Computed values

At the r²SCAN on HSE06 geometries level, Os on the In site in bixbyite indium oxide (charge +3, spin 1, on the In site with 6 O at a mean 2.19 Å, about C2 symmetry, nucleus: In with 6 O at 2.08 to 2.43 Å, 3.43 Å from the atom with the most spin, mean of 2 alike) (remark: the isotropic part lacks core polarization) shows a ¹¹⁵In isotropic hyperfine constant of 34.4 MHz and a ¹¹⁵In anisotropic HF coupling A$_{aniso}$ (A∥ = A$_{iso}$ + 2A_aniso) of 1.52 MHz.
According to r²SCAN on HSE06 geometries, C on the P site neighboring a vacancy on the P sublattice in indium phosphide (InP) (charge +1, spin 1/2, about Cs symmetry, nucleus: In with 4 P at 2.55 to 2.60 Å, 8.4 Å from the atom with the most spin, mean of 2 alike) (remark: this charge is never the stable one; rough, as it's sensitive to the k-mesh; the isotropic part lacks core polarization; in a test radical the isotropic part was over 25% off the all-electron value) has a ¹¹⁵In isotropic hyperfine constant of 32.3 MHz and a ¹¹⁵In anisotropic HF coupling A$_{aniso}$ (A∥ = A$_{iso}$ + 2A_aniso) of 1.79 MHz.
According to PBEsol on HSE06 geometries, W on the In site neighboring a vacancy on the Ga sublattice in IGZO (InGaZnO$_{4}$) [P2/m] (Ga and Zn ordered in rows, charge -1, spin 1/2, on the In site with 6 O at a mean 2.19 Å, about C1 symmetry, nucleus: In with 6 O at 2.13 to 2.31 Å, 3.34 Å from the atom with the most spin) (remark: sensitive to the k-mesh; the isotropic part lacks core polarization) has a ¹¹⁵In isotropic hyperfine constant of 684 MHz and a ¹¹⁵In anisotropic HF coupling A$_{aniso}$ (A∥ = A$_{iso}$ + 2A_aniso) of 5.57 MHz.
At the r²SCAN on HSE06 geometries level, Be on the Ga site neighboring In on the Ga site in gallium nitride (GaN) (charge 0, spin 1/2, about C1 symmetry, nucleus: In with 4 N at 2.10 to 2.12 Å, part of the defect, 3.82 Å from the atom with the most spin) (remark: the isotropic part lacks core polarization) shows a ¹¹⁵In isotropic hyperfine constant of -5.65 MHz and a ¹¹⁵In anisotropic HF coupling A$_{aniso}$ (A∥ = A$_{iso}$ + 2A_aniso) of 0.35 MHz.